Simulation summary

Crystal	Space group	Theory	Density of electronic states at ε_F [per eV per atom]
As₄Ca₃Co₂Cu₂	No. 164	DFT-r2SCAN	0.32
LaNi2Sn2	P21/m	DFT-r2SCAN	0.61
Mg8PtZn2	C2/m	DFT-r2SCAN	0.29
BLaRh₂	No. 180	DFT-r2SCAN	0.44
Mg3PdGa12	P4/mmm	DFT-r2SCAN	0.38
As₄CaLa₂Zr	No. 10	r2SCAN+rVV10	0.12
Ag₃AlBa₂	No. 69	DFT-r2SCAN	0.70
Ta3C2P	P63/mmc	DFT-r2SCAN	0.35
Cu3SbTe4	Pmn21	r2SCAN+rVV10	0.39
ScTaAg	P4/nmm	DFT-r2SCAN	0.59
Sr5Cu3	I4/mcm	DFT-r2SCAN	0.54
TiPdIn2	Cmcm	DFT-r2SCAN	0.36